First-principles data

Sn7Ge3Si2 (P3m1, #156) by PET-MAD-S 1.6 (machine-learned potential) → bulk modulus 49 GPa